Simulation summary

When substitutional indium on the antimony site in As2SbSn4 [I-42m, No. 121] (substitution level 1/5) is calculated with DFT-LDA, the average DOS within approximately ±0.4 eV of the Fermi level is 0.316 states/eV per atom.
When Ta substituting for Hf in HfNi2ZnAl4 [I4/mmm] (1 in 4) is calculated with optB88-vdW, the average DOS within approximately ±0.4 eV of the Fermi level is 0.361 states/eV per atom.
When Al substituting for In (12-fold site) in YAgIn5 [P4/mmm] (3.33% Al) is calculated with r²SCAN, the average DOS within approximately ±0.4 eV of the Fermi level is 0.383 states/eV per atom.
When substitutional iron on the cobalt site in ScCoTiSi2 (scandium cobalt titanium silicide) [C2/m, No. 12] (substitution level 1/6) is calculated with GGA-PBEsol, the average DOS within approximately ±0.4 eV of the Fermi level is 0.649 states/eV per atom.
When Cd substituting for Pd in PdNi7 [Fm-3m] (1 in 4) is calculated with HSE (remark: doubtful: the run may have ended in a false, metastable or unconverged electronic or spin state), the average DOS within approximately ±0.4 eV of the Fermi level is 0.392 states/eV per atom, the total magnetic moment per cell is 26.37 μ_B and the maximum site-projected spin moment is 1.137 μ_B.
When P substituting for Ge (site 6 of 8) in Sn5Ge8Si [Imm2] (1 in 16) is calculated with r²SCAN, the average DOS within approximately ±0.4 eV of the Fermi level is 0.128 states/eV per atom.
When a neutral oxygen-site vacancy (site 5 of 5) in ordered Sr0.75Ca0.25FeO3 [Amm2, No. 38] (40-atom host supercell) is calculated with r2SCAN+rVV10, the average DOS within approximately ±0.4 eV of the Fermi level is 0.186 states/eV per atom, the near-EF spin polarization is 1.03 %, the total magnetic moment per cell is 33.04 μ_B and the maximum site-projected spin moment is 3.450 μ_B.
We ran BEEF-vdW on substitutional tantalum on the titanium site (site 1 of 7) in Ti-Nb compound Ti13Nb3 [Amm2, No. 38] (substitution level 1/26) and found that its average DOS within approximately ±0.4 eV of the Fermi level is 1.462 states/eV per atom.
When the Au-Cu compound Au13Cu2 [P-1, No. 2] is calculated with r²SCAN (remark: doubtful), the average DOS within approximately ±0.4 eV of the Fermi level is 0.247 states/eV per atom.
When substitutional manganese on the vanadium site in Nb-V-Au compound Nb2VAu2 [I4/mmm, No. 139] (substitution level 1/5) is calculated with r2SCAN+rVV10, the average DOS within approximately ±0.4 eV of the Fermi level is 0.643 states/eV per atom.
We ran GGA-PBEsol on a neutral indium-site vacancy (site 2 of 3) in ordered In1.5Ga1.5N2As [P3m1, No. 156] (36-atom host supercell) and found that its average DOS within approximately ±0.4 eV of the Fermi level is 0.133 states/eV per atom.
We ran GGA-PBEsol on a neutral oxygen interstitial in La3InO3 (lanthanum indium oxide) [C2/m, No. 12] (28-atom host supercell) (remark: doubtful: it relaxed to a cell whose proportions differ from the given one's by over 8%) and found that its average DOS within approximately ±0.4 eV of the Fermi level is 0.382 states/eV per atom.